{"formula": "(010)-oriented Tl3SeF surface", "sg": "P21/m", "case": "6.3 Å film", "xc": "r2SCAN", "ionization energy [eV]": 4.5}
{"formula": "wurtzite beryllium oxide", "sg": "P63mc", "case": "Co incorporated on the Be sublattice, 1 in 36", "xc": "PBEsol+DMFT", "largest lasting moment of a d shell in the paramagnet [μB]": 2.824, "largest instantaneous moment of a d shell [μB]": 2.854}
{"formula": "Zr2CoGa", "sg": "P21/m", "xc": "HSE06", "density of states within about 0.4 eV of the Fermi level [states/eV per atom]": 0.562}
{"formula": "SiO2 (silica)", "sg": "Ibam", "case": "vanadium incorporated on the Si sublattice (site 2 of 2), 1 in 12", "xc": "HSE06", "substitution energy [eV]": 1.6}
{"formula": "(010)-oriented Pb2FeBiO6 surface", "sg": "C2/m", "case": "11.3 Å film", "xc": "HSE06", "remark": "not the ground state; doubtful: it includes the strain energy of another functional's geometry", "surface energy [J/m2]": 0.3}
{"formula": "(11-20)-oriented hcp nickel surface", "case": "6.1 Å film", "experimental value": "Ni (Fm-3m): mean surface energy 1.81 J/m² (at the melting point)", "xc": "MACE-MPA-0 (machine-learned potential)", "surface energy [J/m2]": 3.0}
{"formula": "Fe3Pt2Ni", "sg": "C2/m", "xc": "r2SCAN", "remark": "without LO-TO splitting", "top optical phonon [cm-1]": 269}
{"formula": "Pt2S2SeTe", "sg": "P2/m", "case": "neutral S-on-Se antisite, 24-atom cell, from the pure elements", "xc": "mBEEF", "remark": "doubtful: it includes the strain energy of another functional's geometry", "defect formation energy [eV]": 0.1}